Simulation summary

t-hafnium dioxide | DFT-PBE (remark: doubtful: it includes the strain energy of another functional's geometry) | energy of formation: -3.4 eV per atom [measured: HfO2 (monoclinic, P21/c): formation enthalpy -1144.7 kJ/mol (298 K)]
Sr<sub>4</sub>ScNbSe<sub>8</sub> (strontium scandium niobium selenide) (C2/m, No. 12) | revTPSS (remark: doubtful: it includes the strain energy of another functional's geometry) | energy of formation: -1.6 eV per atom
Ta<sub>2</sub>Nb<sub>2</sub>CN<sub>3</sub> (P3m1, No. 156) | DFT-PBEsol (remark: doubtful: it includes the strain energy of another functional's geometry) | energy of formation: -1.2 eV per atom
FeCo3O8 (R-3) | DFT-PBE | energy of formation: -0.8 eV per atom
MoPF (P-6m2, No. 187) | DFT (LDA) (remark: doubtful: it includes the strain energy of another functional's geometry) | energy of formation: -0.7 eV per atom
ordered Ta<sub>0.2</sub>Nb<sub>0.8</sub>P (P-6m2, No. 187) | DFT-PBE (remark: doubtful: it includes the strain energy of another functional's geometry) | energy of formation: -1.0 eV per atom
In<sub>3</sub>Ga<sub>4</sub>Sb<sub>7</sub> (indium gallium antimonide) (R3m, No. 160) | TPSS (remark: doubtful: it includes the strain energy of another functional's geometry) | energy of formation: -0.1 eV per atom
TaV5CN5 (P3m1) | PET-OMAD-S (machine-learned potential) | energy of formation: -1.1 eV per atom